Computed values

| formula | system | functional | remark | average Bader atomic charge before the modification, for lifted surface Al bonded to 3 of the added F [e] | Bader charge after modification (mean), lifted surface Al bonded to 3 added F [e] | mean length of the intact back bonds to F before the modification (lifted surface Al bonded to 3 F of the added atoms) [Å] | mean length of the intact back bonds to F after the modification (lifted surface Al bonded to 3 F of the added atoms) [Å] |
|---|---|---|---|---|---|---|---|
| fluorinated α-Al₂O₃(0001) with 15.3 μ-F per nm², after adsorbing 5.8 HF/nm² | 1.37 nm² cell | r2SCAN+rVV10 | a rebuilt layer, which a real surface needn't reach | 2.62 | 2.65 | 1.816 | 1.815 |